Simulation summary

At the PET-OMat-S (machine-learned potential) level, tetragonal Ge$_{5}$MoRh$_{4}$ (space group P4/mmm) shows an elastic constant C11 of 181.5 GPa, an elastic constant C12 of 188.4 GPa, an elastic constant C13 of 121.9 GPa, an elastic constant C33 of 275.7 GPa and an elastic constant C44 of 16.00 GPa. According to CHGNet 0.3.0 (machine-learned potential), cubic Ni$_{3}$MgO$_{4}$ (space group Pm$\bar{3}$n) has an elastic constant C11 of 79.70 GPa, an elastic constant C12 of 129.1 GPa and an elastic constant C44 of 15.91 GPa. According to PBEsol, cubic TaHfF$_{6}$ (space group Fm$\bar{3}$m) (remark: doubtful: the cell is unstable against strain in DFT) has an elastic constant C11 of 286.8 GPa, an elastic constant C12 of 20.14 GPa and an elastic constant C44 of -13.40 GPa. At the PET-OMAD-S (machine-learned potential) level, Cu6Pb (space group R-3m) shows an elastic constant C11 of 186.1 GPa, an elastic constant C12 of 94.31 GPa, an elastic constant C13 of 71.02 GPa, an elastic constant C33 of 82.25 GPa and an elastic constant C44 of 25.22 GPa. According to PET-OMat-S (machine-learned potential), Pt7In (space group Fm-3m) (on the lattice of Hg7In) has an elastic constant C11 of -32.47 GPa, an elastic constant C12 of -30.70 GPa and an elastic constant C44 of -19.00 GPa. At the MACE-MPA-0 (machine-learned potential) level, cubic SnAu$_{3}$ (space group Fm$\bar{3}$m) shows an elastic constant C11 of 81.01 GPa, an elastic constant C12 of 96.79 GPa and an elastic constant C44 of 14.72 GPa. At the HSE06 level, cubic NpSb (space group Fm$\bar{3}$m) (remark: doubtful) shows an elastic constant C11 of 185.8 GPa, an elastic constant C12 of 98.81 GPa and an elastic constant C44 of -6.60 GPa. At the PBEsol level, trigonal Fe$_{6}$O (space group P$\bar{3}$1m) (remark: doubtful: the cell is unstable against strain in DFT) shows an elastic constant C11 of 192.2 GPa, an elastic constant C12 of 191.1 GPa, an elastic constant C13 of 66.10 GPa, an elastic constant C33 of 180.5 GPa and an elastic constant C44 of 1.31 GPa. At the PET-OMAD-S (machine-learned potential) level, cubic CdPd (space group Pm$\bar{3}$m) shows an elastic constant C11 of 112.1 GPa, an elastic constant C12 of 137.8 GPa and an elastic constant C44 of 77.88 GPa. According to PET-MAD-S 1.6 (machine-learned potential), Na2ZnSiS4 (space group I-4) (at 2 GPa) has an elastic constant C11 of 94.45 GPa, an elastic constant C12 of 37.07 GPa, an elastic constant C13 of 39.95 GPa, an elastic constant C33 of 37.94 GPa and an elastic constant C44 of 23.70 GPa. According to SevenNet-0 (machine-learned potential), rhombohedral Sn$_{2}$SrBaCl$_{12}$ (space group R$\bar{3}$m) has an elastic constant C11 of 6.97 GPa, an elastic constant C12 of 4.31 GPa, an elastic constant C13 of 9.74 GPa, an elastic constant C33 of 51.29 GPa and an elastic constant C44 of 4.70 GPa. At the MACE-MPA-0 (machine-learned potential) level, rhombohedral CrPbF$_{6}$ (space group R$\bar{3}$m) shows an elastic constant C11 of 60.46 GPa, an elastic constant C12 of 75.33 GPa, an elastic constant C13 of 45.00 GPa, an elastic constant C33 of 81.84 GPa and an elastic constant C44 of 13.69 GPa. According to MACE-MPA-0 (machine-learned potential), trigonal Bi$_{2}$LaCu$_{2}$Ag (space group P$\bar{3}$m1) has an elastic constant C11 of 93.95 GPa, an elastic constant C12 of 52.57 GPa, an elastic constant C13 of 49.54 GPa, an elastic constant C33 of 94.57 GPa and an elastic constant C44 of -1.85 GPa. At the MACE-MPA-0 (machine-learned potential) level, trigonal TiCo$_{2}$Ag$_{2}$Se$_{6}$ (space group P$\bar{3}$1m) shows an elastic constant C11 of 79.89 GPa, an elastic constant C12 of 45.80 GPa, an elastic constant C13 of 48.98 GPa, an elastic constant C33 of 68.49 GPa and an elastic constant C44 of -2.18 GPa. According to PBEsol, Li5Ge (space group R32) (remark: doubtful: the cell is unstable against strain in DFT) has an elastic constant C11 of 28.57 GPa, an elastic constant C12 of 41.75 GPa, an elastic constant C13 of 5.10 GPa, an elastic constant C33 of 73.13 GPa and an elastic constant C44 of 9.78 GPa. At the MACE-MPA-0 (machine-learned potential) level, Ti7Co (space group Pm-3) shows an elastic constant C11 of 137.1 GPa, an elastic constant C12 of 109.5 GPa and an elastic constant C44 of -3.00 GPa.